## RhTe2 (rhodium ditelluride) (space group Pa-3), neutral V_Te, 24-atom host supercell, Te-rich regime
PBEsol results
E_f: 2.06 eV

## SnPtS2Se2 (space group P2/m), sheet, 2 layers
rev-vdW-DF2 results
average nearest-neighbour interatomic distance: 2.490 Å
thickness excluding van der Waals radii: 8.690 Å
average interlayer spacing: 5.547 Å

## scandium zinc indium oxide ScZnInO4 (space group Imma)
mBJ results
theoretical largest spacing between adjacent energy levels near the Fermi level: 4.241 eV
theoretical HOMO-LUMO gap: 4.241 eV

## calcium hafnium silicide CaHfSi2 (space group Amm2)
LDA results
transverse wave speed cT in a polycrystalline solid: 3.377 km s⁻¹
Debye temperature from elastic constants: 420.1 K